DFT (r2SCAN) run on Ba2CuGa5 in Cmcm, orthorhombic finished: shortest Cu–Ga distance = 2.47 Å, NN Ga–Ga separation = 2.49 Å, shortest Ba–Ga distance = 3.42 Å
r2SCAN+U run on Mg30CoVO32 in P4/mmm, tetragonal finished: shortest Mg–O distance = 2.07 Å, shortest Co–O distance = 2.13 Å, shortest V–O distance = 2.14 Å
r2SCAN+rVV10 run on PbIn2UCl8 in P2/m, monoclinic finished: shortest U–Cl distance = 2.57 Å, shortest Pb–Cl distance = 2.85 Å, shortest In–Cl distance = 2.92 Å
r2SCAN+rVV10 run on Li2(N2H4)(BH4)2 in P2_12_12_1, orthorhombic finished: shortest N–H distance = 1.02 Å, shortest B–H distance = 1.21 Å, shortest Li–H distance = 1.94 Å
r2SCAN+rVV10 run on AgPuBr5 in C2/c, monoclinic finished: shortest Ag–Br distance = 2.61 Å, shortest Pu–Br distance = 2.70 Å
DFT (r2SCAN) run on La3Pd4Zn4 in Immm, orthorhombic finished: shortest Pd–Zn distance = 2.60 Å, shortest La–Pd distance = 3.05 Å
r2SCAN+rVV10 run on Rb3Bi3USe8 in R-3m, rhombohedral finished: shortest U–Se distance = 2.86 Å, shortest Bi–Se distance = 2.95 Å, shortest Rb–Se distance = 3.41 Å
r2SCAN+rVV10 run on C8H16O4 in I4, tetragonal finished: shortest C–H distance = 1.09 Å, shortest C–O distance = 1.42 Å
r2SCAN+U run on Na3Sr2MoO6 in C2/m, monoclinic finished: shortest Mo–O distance = 2.00 Å, shortest Na–O distance = 2.31 Å, shortest Sr–O distance = 2.45 Å
DFT (r2SCAN) run on Cs3Ta5O14 in P31m, trigonal finished: shortest Ta–O distance = 1.75 Å, shortest Cs–O distance = 3.11 Å
r2SCAN+rVV10 run on CsLiPaTe4 in P2_1/m, monoclinic finished: shortest Li–Te distance = 2.62 Å, shortest Pa–Te distance = 2.93 Å, shortest Cs–Te distance = 3.68 Å
DFT (r2SCAN) run on Mg2Ir3Sn2 in R-3m, rhombohedral finished: shortest Ir–Sn distance = 2.62 Å, shortest Mg–Ir distance = 2.72 Å